Simulation summary

TaN (P-6m2), cleavage through a sheet of Cl on N sites in the (10-10) plane, WC-type structure, 2.95 Cl per nm² or 1 per 4 primitive cells of the plane, neutral cell, cut between atomic planes 1.70 Å apart, with N outermost on one side and Ta on the other by DFT-r2SCAN (remark: not checked against measurements; r2SCAN probably overstates the clean faces' magnetism; the clean faces are a reconstruction, which may need heat to form) -> change in relaxed work of separation per Cl atom (bulk-to-surface segregation energy, negative if embrittling) -5.71 eV, change in relaxed work of separation ΔW_sep/W_sep,0 relative to the pure crystal -64.7 %, relaxed work of separation W_sep (both surfaces combined) 1.47 J m⁻²